Task: estimate the optB88-vdW result for a Cd substitutional on In (3-fold site) in In2S in R-3m, no. 166 (1 in 16).
Answer: density of states within about 0.4 eV of the Fermi energy 0.295 states/eV per atom

Task: estimate the DFT-HSE06 result for BiSn4Te5 in R-3m, no. 166.
Answer: density of states within about 0.4 eV of the Fermi energy 0.410 states/eV per atom